Simulation summary

We ran DFT-r2SCAN on Ag1 H1 Zr1 (103) (P4/nmm) and found that its work function is 3.90 eV.
We ran DFT-r2SCAN on Cu15 O8 (0001) (R-3m) and found that its work function is 5.23 eV.
We ran DFT-r2SCAN on Cr4 Li1 N5 (130) (I4/m) and found that its work function is 4.18 eV.
When Pd1 Sn2 (331) (Fm-3m) is calculated with DFT-PBEsol, the work function is 4.36 eV.